First-principles data

TlPu2Cl6 in P-31m, No. 162
functional: r2SCAN+rVV10
magnetisation: 0.43 T
spin polarisation at Fermi level: 100 %

Ca3Zn4P2 in P-62m
functional: r²SCAN
mean Bader basin volume (Ca): 13.3 Å³
mean Bader basin volume (Zn): 19.0 Å³
mean Bader basin volume (P): 28.5 Å³